crystal, symmetry, case, method, remark, result
monoclinic indium disilicate, C2/m, "Si_i, at the chemical potential limit most favorable to the defect", r2SCAN with HSE06 band edges, -, ΔEf(q = +2) with the Fermi energy at the VBM -1.01 eV
parascandolaite (potassium magnesium trifluoride), -, "K_Mg, at the chemical potential limit most favorable to the defect", r2SCAN with HSE06 band edges, further charges may be stable, ΔEf(q = 0) with the Fermi energy at the VBM 2.02 eV
kermesite (antimony oxysulfide), -, "Sn_Sb, 2i site, fractional coordinates 0.33, 0.85, 0.59, growth regime where this defect forms most readily", r2SCAN+rVV10 with HSE06 band edges, further charges may be stable, ΔEf(q = 0) with the Fermi energy at the VBM 1.23 eV
hexagonal ordered Ba1.5Sr1.5SbN, P6_3/mmc, "La_Ba, at the chemical potential limit most favorable to the defect", r2SCAN+rVV10 with HSE06 band edges, further charges may be stable, ΔEf(q = +1) with the Fermi energy at the VBM -0.84 eV; ΔEf(q = 0) with the Fermi energy at the VBM 0.50 eV
triclinic ordered Hf0.75Zr0.25O2, P-1, "Nb_Zr, at the chemical potential limit most favorable to the defect", r2SCAN with HSE06 band edges, -, ΔEf(q = +1) with the Fermi energy at the VBM -3.41 eV; ΔEf(q = 0) with the Fermi energy at the VBM 0.44 eV; ΔEf(q = -1) with the Fermi energy at the VBM 4.89 eV
pyrochlore indium germanate, -, "O_i, at the chemical potential limit most favorable to the defect", r2SCAN with HSE06 band edges, further charges may be stable, ΔEf(q = +2) with the Fermi energy at the VBM 1.05 eV
tetragonal InBa2O3F, P4/nmm, "Cl_O, Wyckoff position 2c at (0.25, 0.25, 0.92), growth conditions giving the defect its lowest formation energy", r2SCAN with HSE06 band edges, -, ΔEf(q = +1) with the Fermi energy at the VBM -0.91 eV
cubic YLa3O6, Ia-3, "Y_La, at the chemical potential limit most favorable to the defect", r2SCAN with HSE06 band edges, -, ΔEf(q = +2) with the Fermi energy at the VBM -0.75 eV
LiNbCl6, R-3, "Nb on Li's site, in the growth that favours it most", r2SCAN+rVV10 with HSE06 band edges, "further charges may be stable; The perfect crystal gains by a distortion that a defect or a carrier set off in another calculation, so it is probably unstable at 0 K, and these numbers are for the undistorted form", ΔEf(q = +3) with the Fermi energy at the VBM -6.89 eV; ΔEf(q = +2) with the Fermi energy at the VBM -4.32 eV
triclinic Hf3Y4O12, P-1, "O_i, at the chemical potential limit most favorable to the defect", r2SCAN with HSE06 band edges, -, ΔEf(q = +2) with the Fermi energy at the VBM 0.79 eV
Pd(IO3)2, Pbca, "F on O's site, site 8c at 0.24 0.72 0.29, in equilibrium with the phases into which the crystal would decompose", r2SCAN+rVV10 with HSE06 band edges, -, ΔEf(q = +1) with the Fermi energy at the VBM -0.25 eV
1:2 ordered perovskite barium magnesium tantalate, -, "Fe_Mg, at the chemical potential limit most favorable to the defect", r2SCAN with HSE06 band edges, further charges may be stable, ΔEf(q = +4) with the Fermi energy at the VBM -5.43 eV; ΔEf(q = +3) with the Fermi energy at the VBM -5.61 eV; ΔEf(q = 0) with the Fermi energy at the VBM 0.00 eV